ωB97M-V/SMD//B3LYP-D4 run on the second intermediate in the aqueous cleavage of the In-O bond of InCl2(H2O)-OIn(OH)2(H2O) (a cluster model of In2O3) by HF2⁻, 3 further explicit waters, etchant at 1 mol/L, a path on which the metal first binds the new group; at this point: with the bond whole and a new group other than water on the metal finished: In(central)–O(leaving) Wiberg index = 0.33, IAO net charge q(In) of the central atom = 1.35 e, q_IAO(leaving O) = -0.90 e